First-principles data

When Fe4Hf3Zr (space group P4/mmm) is calculated with DFT (PBEsol), the lowest optical phonon frequency at Γ (imaginary shown as negative) is 54.96 cm-1.